Computed values

[r2SCAN] non-crystalline InGaZnO4 formed by cooling at 3 kelvin per picosecond, O vacancy holding one H (charge +1) (remark: not checked against measurements; a learned potential made the glass; without the cell's charged background, about 0.2 eV higher per unit of positive charge; with the core hole its sign may differ; some sites include a lasting rearrangement of the glass): defect-induced change in the average initial-state 1s binding energy of the same oxygen atoms within 4 Å of the defect (mean across 21 sites) = 0.09 eV, initial-state O 1s core-level shift (CLS) in binding energy, averaged over O within a 4 Å radius of the defect versus the same atoms in the pristine host, lowest among 21 defect sites = -0.07 eV, maximum over 21 defect sites of the mean initial-state O 1s core-level binding-energy shift of O atoms within 4 Å of the defect, relative to the same atoms without the defect = 0.27 eV
[r2SCAN] amorphous In-Ga-Zn-O (In:Ga:Zn = 5:1:3), O atom (bonded to 4 In; 3.82 Å from the defect) at interstitial H (charge -1; as a hydroxyl; nearest metals Zn at 2.3 Å, Zn at 2.6 Å, Zn at 2.6 Å, In at 2.7 Å and Ga at 3.0 Å) (remark: not checked against measurements; a learned potential made the glass; it may ionize in a larger cell; metals trap two of the electrons, and in HSE06 such forms are almost never as stable as charge +1; without the cell's charged background, about 0.2 eV higher per unit of positive charge; with the core hole its sign may differ): initial-state O 1s core-level shift (CLS) from the mean O binding energy in the defect-free film = -0.19 eV, initial-state ΔBE(O 1s) vs. the same atom without the defect = 0.01 eV